Relaxed structures from a DFT study of an O vacancy near the interface of amorphous Al2O3 on bixbyite In2O3(001)

They can include metastable forms and reference structures, such as a clean host or a free molecule. Learned potentials proposed many of the starting structures, and made any amorphous part.

A periodic cell (Al44In48O137), relaxed in HSE06:
229
Lattice="10.1571 0 0 0 10.1571 0 0 0 26.5713" pbc="T T T"
O 9.545 3.177 0.027
O 6.467 3.943 0.207
O 1.937 4.504 0.232
O 3.846 9.423 0.341
In 2.643 7.723 0.933
In 0.077 4.92 1.065
In 0.198 9.796 1.1
In 7.848 2.648 1.167
In 2.704 2.787 1.217
In 5.313 5.391 1.224
In 7.596 7.713 1.151
In 5.253 0.523 1.26
O 9.293 1.204 2.121
O 1.169 6.401 2.141
O 6.298 9.057 2.132
O 4.177 4.011 2.246
O 3.983 6.757 2.304
O 1.703 9.123 2.422
O 3.64 1.314 2.547
O 8.74 4.111 2.497
O 6.763 6.301 2.515
O 9.058 8.625 2.478
O 6.473 1.684 2.645
O 1.361 3.603 2.667
In 7.81 0.092 3.339
In 2.636 5.217 3.312
In 9.972 2.656 3.689
In 0.473 7.729 3.657
In 5.503 7.727 3.658
In 4.898 2.655 3.766
In 2.651 0.131 3.991
In 7.779 5.204 4.057
O 3.999 8.701 4.75
O 1.342 1.685 4.838
O 6.431 3.659 4.827
O 9.097 6.785 4.807
O 8.737 1.253 4.873
O 3.646 4.119 4.913
O 1.723 6.337 4.879
O 6.777 9.161 4.854
O 6.313 6.419 5.231
O 1.246 9.093 5.21
O 4.086 1.312 5.277
O 9.199 4.017 5.264
In 0.15 0.483 6.225
In 2.682 2.69 6.23
In 7.771 2.682 6.229
In 5.213 4.883 6.237
In 0.151 5.569 6.226
In 2.669 7.762 6.213
In 7.748 7.763 6.21
In 5.225 9.951 6.203
O 6.336 1.349 7.177
O 1.27 4.04 7.211
O 4.096 6.428 7.197
O 9.177 9.11 7.172
O 3.641 9.193 7.539
O 1.714 1.274 7.585
O 9.118 1.719 7.641
O 6.797 4.117 7.557
O 8.732 6.356 7.554
O 1.334 6.806 7.643
O 6.407 8.744 7.619
O 4.025 3.656 7.673
In 7.752 0.161 8.397
In 2.686 5.24 8.434
In 4.863 7.79 8.747
In 0.499 2.7 8.764
In 5.579 2.705 8.773
In 9.954 7.785 8.756
In 2.685 0.167 9.102
In 7.771 5.248 9.09
O 6.42 6.83 9.834
O 6.801 1.294 9.929
O 4.022 1.738 9.931
O 9.126 3.675 9.869
O 1.334 8.763 9.882
O 8.732 9.216 9.925
O 1.714 4.132 9.983
O 3.639 6.389 9.961
O 6.375 4.074 10.301
O 9.2 6.439 10.325
O 4.093 9.161 10.308
O 1.263 1.371 10.352
In 5.205 0.544 11.313
In 2.687 2.697 11.342
In 7.797 2.727 11.272
In 0.153 4.895 11.302
In 5.261 5.622 11.279
In 2.691 7.832 11.296
In 7.737 7.801 11.271
In 0.128 10.006 11.293
O 4.141 4.059 12.17
O 6.303 9.156 12.211
O 1.25 6.444 12.349
O 9.191 1.388 12.366
O 6.43 1.829 12.611
O 8.773 4.136 12.641
O 6.815 6.381 12.6
O 9.109 8.783 12.626
O 1.694 9.21 12.648
O 4.04 6.894 12.68
O 3.631 1.336 12.842
O 1.378 3.672 12.756
In 7.69 0.154 13.408
In 2.751 5.292 13.396
In 4.941 2.77 13.829
In 0.413 7.77 13.791
In 10.006 2.752 13.915
In 5.528 7.769 13.917
In 7.899 5.332 14.153
In 2.565 0.093 14.269
O 3.908 4.325 14.824
O 6.998 8.98 14.847
O 8.947 6.998 14.869
O 4.184 9.1 14.971
O 1.075 1.445 15.083
O 6.746 3.602 15.059
O 8.692 1.145 15.181
O 5.817 1.302 15.175
O 9.382 4.183 15.348
O 6.146 6.183 15.25
O 2.146 6.303 15.25
O 1.123 8.939 15.417
Al 7.278 2.035 15.775
Al 8.008 8.092 15.915
Al 4.788 0.207 16.05
Al 10.154 0.197 16.082
Al 6.013 4.749 16.218
O 3.348 1.204 16.268
Al 3.108 4.977 16.295
O 1.655 3.913 16.436
Al 1.923 2.122 16.743
Al 0.096 4.793 16.738
Al 1.732 7.331 16.675
O 9.145 9.072 16.891
O 4.651 4.107 17.151
O 0.184 6.519 17.23
O 7.062 7.649 17.331
O 7.469 4.893 17.354
O 0.625 1.105 17.528
O 7.36 2.103 17.541
O 5.66 9.998 17.504
O 3.042 6.242 17.596
O 1.443 8.554 17.993
Al 9.844 8.124 18.316
Al 8.018 3.524 18.403
O 9.794 3.973 18.35
Al 7.467 6.322 18.367
O 2.435 2.809 18.5
Al 5.877 8.441 18.456
Al 4.16 3.237 18.595
Al 6.548 0.878 18.697
O 4.187 8.233 18.902
O 5.951 6.502 19.197
Al 0.724 0.697 19.263
Al 3.82 6.438 19.299
Al 2.586 8.754 19.305
O 5.046 1.846 19.358
Al 1.089 3.567 19.438
O 8.777 6.96 19.408
O 6.842 9.435 19.548
O 9.725 9.509 19.602
O 6.921 3.937 19.698
O 4.203 4.597 19.709
O 2.408 0.278 19.774
O 7.718 1.459 20.043
O 2.21 7.237 20.113
O 0.266 2.167 20.185
O 1.813 4.672 20.607
Al 5.882 5.311 20.61
Al 8.224 9.854 20.648
Al 3.897 1.099 20.785
Al 6.487 2.58 20.897
O 4.441 6.437 21.144
Al 8.509 6.816 21.22
Al 3.595 4.031 21.422
Al 1.59 6.274 21.439
Al 9.274 2.272 21.6
O 5.543 1.231 21.733
O 7.262 5.713 21.682
O 5.424 3.928 21.766
O 7.855 8.397 21.782
O 3.726 9.481 21.768
O 10.019 6.164 21.926
O 9.166 0.535 22.027
O 7.762 2.978 22.09
Al 4.013 7.735 22.215
O 0.17 3.387 22.561
O 2.388 7.248 22.755
O 1.479 0.97 22.949
Al 1.815 2.806 22.977
O 2.81 4.332 22.993
Al 6.903 4.227 23.085
Al 2.949 0.023 23.172
Al 9.943 4.985 23.348
Al 6.918 8.319 23.34
Al 10.15 0.057 23.41
Al 5.718 1.199 23.478
O 5.212 7.756 23.532
O 0.12 8.544 23.932
O 6.885 10.035 23.986
O 4.101 0.923 24.135
O 8.418 4.721 24.118
O 6.154 2.737 24.178
O 6.11 5.397 24.158
O 7.95 7.42 24.422
O 0.912 5.813 24.468
Al 1.764 7.638 24.474
O 2.51 9.303 24.587
O 1.622 3.038 24.725
O 9.468 1.014 24.795
Al 4.839 6.351 24.915
Al 2.383 4.772 25.084
Al 7.496 5.845 25.215
Al 7.899 0.33 25.397
O 3.141 6.783 25.382
Al 9.453 7.793 25.399
O 4.175 4.587 25.501
Al 0.419 2.179 25.65
Al 5.289 3.215 25.638
Al 3.201 0.417 25.745
O 6.054 6.711 26.291
O 0.888 8.044 26.299
O 8.611 9.139 26.331
O 4.195 1.953 26.446
O 6.911 1.143 26.536
O 8.8 6.338 26.51
O 1.556 1.085 26.567

A periodic cell (Al44In48O137), relaxed in HSE06:
229
Lattice="10.1571 0 0 0 10.1571 0 0 0 26.5713" pbc="T T T"
O 9.56 3.219 0.016
O 6.44 3.978 0.188
O 1.935 4.521 0.28
O 3.849 9.467 0.352
In 2.651 7.766 0.951
In 7.85 2.679 1.143
In 0.065 4.95 1.094
In 0.198 9.829 1.087
In 2.699 2.795 1.243
In 7.599 7.748 1.151
In 5.266 0.559 1.256
In 5.332 5.426 1.258
O 9.297 1.234 2.111
O 6.298 9.086 2.134
O 4.179 4.04 2.249
O 1.172 6.43 2.152
O 3.988 6.787 2.321
O 1.7 9.163 2.424
O 8.728 4.129 2.495
O 6.777 6.335 2.526
O 9.06 8.658 2.481
O 3.647 1.337 2.556
O 6.479 1.717 2.639
O 1.359 3.626 2.688
In 7.811 0.118 3.335
In 2.637 5.241 3.32
In 9.968 2.67 3.694
In 0.47 7.758 3.661
In 5.509 7.757 3.669
In 4.902 2.677 3.771
In 2.654 0.152 4
In 7.781 5.223 4.067
O 1.341 1.699 4.844
O 6.432 3.678 4.832
O 9.098 6.804 4.81
O 3.998 8.722 4.758
O 8.737 1.27 4.873
O 3.648 4.136 4.917
O 1.722 6.357 4.885
O 6.78 9.183 4.857
O 6.312 6.436 5.237
O 1.247 9.109 5.215
O 4.09 1.331 5.282
O 9.197 4.033 5.266
In 0.15 0.496 6.23
In 2.681 2.705 6.234
In 7.771 2.696 6.235
In 5.213 4.899 6.244
In 0.152 5.584 6.229
In 2.669 7.776 6.22
In 7.748 7.778 6.215
In 5.224 9.966 6.212
O 6.337 1.361 7.181
O 1.267 4.051 7.213
O 4.094 6.44 7.201
O 9.178 9.121 7.177
O 3.641 9.204 7.545
O 1.714 1.283 7.59
O 9.117 1.728 7.642
O 6.795 4.127 7.56
O 8.731 6.366 7.556
O 1.333 6.816 7.648
O 6.406 8.755 7.623
O 4.024 3.667 7.677
In 7.753 0.168 8.403
In 2.682 5.247 8.439
In 0.499 2.705 8.768
In 5.574 2.71 8.777
In 4.863 7.796 8.754
In 9.951 7.79 8.762
In 2.681 0.17 9.109
In 7.771 5.252 9.093
O 6.418 6.831 9.835
O 6.797 1.295 9.932
O 4.021 1.737 9.932
O 9.122 3.675 9.869
O 1.332 8.764 9.89
O 8.73 9.218 9.93
O 1.713 4.133 9.985
O 3.637 6.391 9.963
O 6.373 4.074 10.302
O 9.199 6.439 10.327
O 4.089 9.16 10.315
O 1.259 1.369 10.357
In 5.202 0.541 11.319
In 2.685 2.693 11.346
In 7.792 2.724 11.275
In 0.149 4.892 11.305
In 5.256 5.617 11.28
In 2.688 7.829 11.303
In 7.736 7.799 11.276
In 0.127 10.002 11.303
O 4.138 4.052 12.171
O 6.301 9.15 12.214
O 9.184 1.38 12.37
O 1.246 6.438 12.353
O 6.427 1.823 12.616
O 8.768 4.129 12.635
O 6.811 6.375 12.598
O 9.108 8.776 12.634
O 4.037 6.884 12.68
O 1.69 9.201 12.66
O 3.629 1.325 12.842
O 1.373 3.663 12.756
In 7.684 0.142 13.417
In 2.746 5.284 13.397
In 4.934 2.753 13.837
In 0.411 7.758 13.804
In 10.003 2.737 13.911
In 5.528 7.754 13.918
In 7.893 5.319 14.149
In 2.57 0.077 14.278
O 3.894 4.308 14.822
O 8.939 6.986 14.868
O 6.995 8.963 14.857
O 4.185 9.07 14.97
O 1.066 1.423 15.079
O 6.738 3.582 15.063
O 8.686 1.126 15.19
O 5.815 1.273 15.176
O 6.143 6.165 15.247
O 9.374 4.171 15.328
O 2.136 6.284 15.257
O 1.129 8.916 15.438
Al 7.269 2.013 15.779
Al 8.003 8.072 15.926
Al 4.794 0.17 16.054
Al 10.149 0.172 16.086
O 3.348 1.171 16.237
Al 6.008 4.735 16.217
Al 3.095 4.958 16.296
O 1.644 3.887 16.435
Al 1.924 2.089 16.729
Al 0.083 4.773 16.721
Al 1.722 7.308 16.692
O 9.146 9.048 16.899
O 4.644 4.084 17.137
O 0.167 6.494 17.223
O 7.064 7.629 17.346
O 7.453 4.877 17.358
O 0.633 1.069 17.526
O 7.334 2.076 17.547
O 5.644 9.961 17.524
O 3.024 6.216 17.605
O 1.437 8.503 18.042
O 9.765 3.924 18.303
Al 9.835 8.093 18.332
Al 7.995 3.5 18.397
Al 7.481 6.302 18.379
O 2.445 2.748 18.469
Al 5.866 8.396 18.491
Al 4.156 3.212 18.575
Al 6.537 0.847 18.708
O 4.167 8.196 18.932
O 5.982 6.506 19.228
Al 0.721 0.661 19.261
Al 3.766 6.405 19.326
O 5.033 1.826 19.365
Al 1.063 3.518 19.361
O 8.794 6.928 19.424
Al 2.564 8.7 19.373
O 6.827 9.415 19.572
O 9.712 9.488 19.605
O 6.917 3.923 19.706
O 4.217 4.583 19.682
O 2.4 0.245 19.797
O 7.709 1.444 20.055
O 0.253 2.139 20.161
O 2.228 7.186 20.208
O 1.796 4.641 20.446
Al 5.891 5.316 20.626
Al 8.224 9.827 20.659
Al 3.898 1.056 20.78
Al 6.465 2.574 20.901
O 4.451 6.422 21.161
Al 8.558 6.779 21.243
Al 3.577 4.012 21.345
Al 9.239 2.259 21.565
Al 1.693 6.107 21.563
O 5.523 1.228 21.738
O 7.288 5.684 21.698
O 5.395 3.925 21.766
O 7.877 8.366 21.792
O 3.725 9.498 21.782
O 9.166 0.528 22.025
O 10.064 6.126 21.964
O 7.732 2.955 22.101
Al 4.011 7.74 22.215
O 0.115 3.383 22.537
O 2.599 4.568 22.753
O 2.41 7.286 22.814
Al 1.78 2.874 22.901
O 1.486 1.013 22.959
Al 6.91 4.23 23.091
Al 2.949 0.051 23.188
Al 6.932 8.314 23.346
Al 0.002 0.088 23.413
Al 9.943 4.98 23.381
Al 5.729 1.207 23.481
O 5.217 7.763 23.536
O 0.121 8.578 23.95
O 6.9 10.041 23.982
O 4.114 0.94 24.146
O 8.417 4.709 24.148
O 6.152 2.748 24.18
O 6.114 5.405 24.164
O 7.956 7.414 24.435
O 0.867 5.871 24.533
Al 1.764 7.693 24.491
O 2.504 9.35 24.613
O 1.625 3.156 24.659
O 9.482 1.055 24.796
Al 4.828 6.364 24.901
Al 2.333 4.876 25.167
Al 7.49 5.844 25.234
Al 7.915 0.352 25.389
O 4.12 4.597 25.377
O 3.124 6.807 25.432
Al 9.46 7.796 25.404
Al 0.443 2.248 25.612
Al 5.259 3.258 25.608
Al 3.212 0.462 25.752
O 6.033 6.721 26.294
O 0.883 8.091 26.326
O 8.612 9.156 26.325
O 1.574 1.159 26.543
O 6.929 1.161 26.534
O 4.199 1.997 26.451
O 8.791 6.356 26.535

A periodic cell (Al44In48O138), relaxed in r2SCAN:
230
Lattice="10.1571 0 0 0 10.1571 0 0 0 26.5713" pbc="T T T"
O 6.56 4.034 0.125
O 1.96 4.55 0.191
O 3.873 9.439 0.326
In 2.651 7.745 0.92
In 0.097 4.962 1.027
In 7.882 2.69 1.139
In 7.594 7.738 1.135
In 0.208 9.82 1.069
In 2.713 2.823 1.18
In 5.305 5.416 1.181
In 5.269 0.557 1.251
O 9.311 1.235 2.097
O 1.186 6.435 2.123
O 6.306 9.092 2.125
O 4.201 4.029 2.22
O 3.991 6.785 2.295
O 1.717 9.153 2.404
O 3.648 1.345 2.526
O 8.759 4.147 2.475
O 6.761 6.319 2.496
O 9.066 8.65 2.459
O 6.496 1.732 2.624
O 1.376 3.636 2.639
In 7.823 0.12 3.321
In 2.65 5.246 3.296
In 5.505 7.749 3.643
In 0.48 7.76 3.641
In 9.984 2.689 3.668
In 4.909 2.682 3.75
In 2.656 0.162 3.972
In 7.785 5.232 4.036
O 4 8.727 4.739
O 1.348 1.718 4.823
O 6.438 3.686 4.817
O 9.1 6.817 4.793
O 6.784 9.193 4.843
O 8.742 1.28 4.861
O 3.651 4.15 4.896
O 1.729 6.362 4.869
O 6.315 6.447 5.222
O 1.246 9.122 5.2
O 4.091 1.341 5.266
O 9.207 4.043 5.251
In 0.152 0.511 6.214
In 2.684 2.719 6.217
In 7.776 2.709 6.218
In 5.218 4.911 6.228
In 0.153 5.598 6.214
In 2.671 7.79 6.204
In 7.751 7.79 6.198
In 5.228 9.975 6.192
O 6.333 1.376 7.171
O 1.268 4.066 7.202
O 4.1 6.455 7.191
O 9.18 9.135 7.168
O 8.731 6.379 7.548
O 3.639 9.223 7.533
O 1.715 1.3 7.576
O 9.115 1.747 7.637
O 6.8 4.143 7.553
O 1.337 6.835 7.64
O 6.41 8.765 7.615
O 4.023 3.679 7.666
In 7.751 0.185 8.393
In 2.685 5.264 8.428
In 4.862 7.816 8.743
In 0.498 2.725 8.757
In 5.576 2.727 8.768
In 9.951 7.808 8.752
In 2.682 0.191 9.097
In 7.768 5.273 9.086
O 6.418 6.857 9.835
O 6.797 1.31 9.935
O 4.016 1.765 9.928
O 9.121 3.695 9.867
O 1.329 8.786 9.881
O 8.724 9.241 9.931
O 1.715 4.156 9.983
O 3.635 6.41 9.963
O 6.369 4.095 10.304
O 9.195 6.464 10.328
O 4.091 9.182 10.31
O 1.255 1.393 10.352
In 5.197 0.566 11.317
In 2.679 2.716 11.343
In 7.793 2.747 11.273
In 0.145 4.914 11.301
In 5.256 5.645 11.28
In 7.731 7.824 11.277
In 2.683 7.854 11.294
In 0.12 10.027 11.298
O 4.137 4.077 12.171
O 6.285 9.171 12.226
O 1.238 6.467 12.339
O 9.189 1.41 12.374
O 6.426 1.855 12.62
O 6.808 6.404 12.613
O 9.099 8.8 12.643
O 8.763 4.157 12.65
O 4.031 6.919 12.685
O 1.686 9.23 12.657
O 3.623 1.354 12.847
O 1.37 3.69 12.764
In 7.68 0.176 13.417
In 2.738 5.315 13.389
In 4.934 2.801 13.834
In 0.411 7.78 13.803
In 9.993 2.778 13.929
In 5.512 7.796 13.929
In 7.889 5.359 14.163
In 2.55 0.123 14.275
O 3.888 4.351 14.828
O 8.937 7.027 14.896
O 6.98 9.013 14.87
O 4.155 9.113 15.004
O 1.072 1.478 15.103
O 6.734 3.627 15.066
O 8.685 1.173 15.194
O 5.801 1.318 15.179
O 2.124 6.345 15.241
O 6.123 6.21 15.267
O 9.37 4.215 15.37
O 1.11 8.969 15.435
Al 7.261 2.057 15.777
Al 7.997 8.127 15.933
Al 4.769 0.233 16.066
Al 10.139 0.233 16.1
Al 6.011 4.774 16.235
O 3.343 1.243 16.31
Al 3.099 5.013 16.294
O 1.647 3.953 16.449
Al 1.721 7.389 16.659
Al 1.909 2.162 16.765
Al 0.088 4.832 16.758
O 9.129 9.11 16.914
O 4.642 4.13 17.155
O 0.185 6.562 17.244
O 7.047 7.67 17.342
O 7.468 4.918 17.367
O 0.607 1.146 17.547
O 7.332 2.131 17.542
O 5.644 10.015 17.516
O 3.037 6.282 17.591
O 1.442 8.606 17.988
Al 9.845 8.159 18.332
Al 8.019 3.538 18.414
O 9.791 4.012 18.373
Al 7.466 6.349 18.379
O 2.418 2.847 18.526
Al 5.87 8.459 18.47
Al 4.145 3.256 18.596
Al 6.531 0.9 18.7
O 4.185 8.251 18.941
O 5.95 6.534 19.227
Al 0.726 0.743 19.284
Al 3.79 6.446 19.298
Al 2.578 8.79 19.3
O 5.001 1.854 19.376
O 8.776 6.996 19.417
Al 1.09 3.62 19.475
O 6.827 9.456 19.564
O 9.73 9.545 19.62
O 6.905 3.956 19.697
O 4.201 4.614 19.708
O 2.423 0.313 19.778
O 7.7 1.487 20.02
O 2.188 7.282 20.111
O 0.267 2.209 20.206
O 1.816 4.751 20.626
Al 5.9 5.318 20.598
Al 8.216 9.895 20.656
Al 3.936 1.036 20.771
Al 6.497 2.6 20.909
O 4.381 6.385 21.189
Al 8.504 6.855 21.229
O 3.093 2.457 21.527
Al 3.624 4.246 21.492
Al 1.558 6.34 21.451
Al 9.315 2.316 21.644
O 5.556 1.241 21.729
O 7.259 5.748 21.68
O 5.441 3.96 21.776
O 7.854 8.434 21.788
O 3.735 9.514 21.764
O 10 6.199 21.943
O 9.147 0.576 22.032
O 7.786 3.018 22.078
Al 4.004 7.755 22.218
O 0.22 3.425 22.578
O 2.358 7.335 22.746
O 1.471 0.963 22.94
Al 1.901 2.833 22.923
Al 6.908 4.254 23.078
O 2.804 4.498 23.067
Al 2.923 0.013 23.184
Al 6.927 8.331 23.35
Al 10.146 0.076 23.401
Al 9.944 5.01 23.364
Al 5.716 1.205 23.477
O 5.21 7.785 23.52
O 0.105 8.565 23.926
O 6.888 10.048 23.99
O 4.091 0.935 24.113
O 8.416 4.714 24.121
O 6.104 5.419 24.143
O 6.16 2.752 24.155
O 7.947 7.398 24.415
O 0.877 5.868 24.489
Al 1.745 7.663 24.48
O 2.51 9.313 24.612
O 1.703 3.03 24.693
O 9.48 1.042 24.786
Al 4.85 6.389 24.903
Al 2.422 4.811 25.028
Al 7.486 5.812 25.245
O 3.142 6.792 25.34
Al 7.912 0.359 25.389
Al 9.446 7.785 25.384
Al 0.462 2.205 25.609
Al 5.331 3.244 25.629
O 4.215 4.62 25.551
Al 3.218 0.443 25.74
O 6.053 6.765 26.276
O 0.883 8.059 26.292
O 8.607 9.152 26.308
O 4.234 1.98 26.43
O 6.924 1.194 26.515
O 8.802 6.346 26.512
O 1.583 1.109 26.551
O 9.587 3.205 26.561
